DFT results

1. ordered Hf0.375Zr0.625N [R-3m], Bi substitutional on Zr (BiZr) (site 3 of 3), 1 of 10 replaced: DFT (PBEsol) density of states within about 0.4 eV of the Fermi energy 0.315 states/eV per atom
2. Al3Ge2NiSr3 [P31m], neutral native Al interstitial (Al_i), calculated in a cell of 27 atoms: HISS density of states within about 0.4 eV of the Fermi energy 0.171 states/eV per atom